Computed values

Na2HgIn3 (Pmm2, no. 25)
functional: DFT-r2SCAN
main component Vzz of the EFG tensor at Hg: 35.2 ×10²¹ V/m²
Hg-site field-gradient asymmetry parameter: 0.02
absolute value of eQV_zz/h at the mercury nucleus: 329 MHz
highest-frequency Hg NQR line: 165 MHz

SrSeBr (Cmce, no. 64)
functional: r2SCAN+rVV10
daylight transmittance of a 10 nm film: 80 %

rutile titanium dioxide, Ti self-interstitial (Ti(i)), in the growth limit that most favours this defect
functional: r2SCAN with HSE06 band edges
remark: further charges may be stable
defect formation energy at mid-gap: -3.84 eV

Y3IrCu3 (C2/m, no. 12), 193Ir Mössbauer parameters
functional: DFT-r2SCAN
ΔEQ(Ir): -3.15 mm/s
main component Vzz of the EFG tensor at Ir: -19.4 ×10²¹ V/m²
Ir-site field-gradient asymmetry parameter: 0.58

m-zirconia, substitutional Ge impurity at the Zr site neighboring a substitutional Si impurity at the Zr site (GeZr–SiZr)
functional: DFT-HSE06
remark: some electrons of Ge_Zr–Si_Zr(-4) may be the host's own; a level of Ge_Zr–Si_Zr may be missing
total magnetic moment in charge state -4: 0 Bohr magnetons

Rb3AuPo (P6_3/m, no. 176)
functional: r2SCAN+rVV10
absolute value of eQV_zz/h at the gold nucleus: 624 MHz
highest-frequency Au NQR line: 312 MHz

YCrFeSi2 (I-4m2, no. 119)
functional: r2SCAN + spin-orbit coupling
Cr orbital moment for magnetization along the c axis: -0.001 Bohr magnetons
Fe orbital moment for magnetization along the c axis: 0.053 Bohr magnetons
Cr orbital magnetic moment (spin quantization axis along a): -0.003 Bohr magnetons
Fe orbital magnetic moment (spin quantization axis along a): 0.053 Bohr magnetons

Sb2Se2S (R-3m), holes
functional: HSE06 + spin-orbit coupling
thermopower at 300 K for a doping level of 1e+21 cm⁻³: 44 μV K⁻¹